Simulation summary

We ran HISS on an O vacancy near the interface of SiO2 on Si3N4 (model 2) (with the Fermi level at the a-Si3N4 VBM and O2 molecules as reference state, 1.3 Å into a-SiO2 from interface 1, 2 silicon neighbors) (remark: one site in one model; not checked against measurements) and found that its defect formation energy in charge state 0 is 6.35 eV.